First-principles data

GGA-PBEsol run on GaAlAsSb (R3m, rhombohedral), +1.6% biaxial strain in the (0001) plane (remark: without LO-TO splitting) finished: highest-frequency Γ mode without LO–TO splitting = 348 1/cm